First-principles data

Crystal	Space group	Case	Method	Remark	Result
bare Ge(100) slab with p(2×2) dimer buckling	-	surface Ge atom (bonded to 3 Ge, and to Ru of the adsorbate; 0.5 Å below the adsorbate-free surface's top heavy atom; one of 2 alike) beside intact adsorbed Ru(EtCp)2, adsorbate coverage of 0.78 per nm²	r2SCAN on r2SCAN+rVV10 geometries	partly dissociated, with a bond stretched by over 18%	Bader charge of Ge (ground state) 0.07 e; Bader charge of Ge (with the core hole, counting its charge) -0.25 e; range of the initial-state Ge 3d5/2 shifts over the like atoms (highest less lowest) 0.07 eV
clean monoclinic HfO₂(1̄11) surface	-	Ge atom (in Cl3Ge; bonded to 3 Cl, and to O of the surface) of reacted GeCl4 (split into Cl3Ge (on Hf and O) and Cl (on Hf)), adsorbate coverage of 0.76 per nm²	r2SCAN on r2SCAN+rVV10 geometries	other products may be lower; less sure, as electrons probably drifted into a level that the hole pulls down	Bader charge of Ge (with the core hole, counting its charge) 2.13 e; adsorbate's gain of Bader electrons with the core hole (which overstates the charge transfer) 0.31
Si₀.₅Ge₀.₅(100)-(2×1) with the dangling bond of every dimer atom saturated by one Cl	-	surface Ge atom (bonded to Cl and 2 Si, and to O of the adsorbate; 2.1 Å below the adsorbate-free surface's top heavy atom) beside reacted RuO4 (split into O2Ru (on Ge and Si), O (on Ge and Si) and O (on Si)), adsorbate coverage of 0.82 per nm²	r2SCAN on r2SCAN+rVV10 geometries	one random arrangement of the alloy; other products may be lower	Bader charge of Ge (ground state) 0.77 e; Bader charge of Ge (with the core hole, counting its charge) 0.48 e
PtAl2	Fm-3m	Ge migration by the vacancy mechanism, on Al's site, paired with a vacancy of Al	r2SCAN	-	Bader charge of Ge (in the lowest state) 0.28 e; magnetic moment of Ge (in the lowest state) 0 μB; relaxation volume (in the lowest state) -5.4 Å³; shortest Ge-Pt distance (in the lowest state) 2.54 Å; shortest Ge-Al distance (in the lowest state) 2.94 Å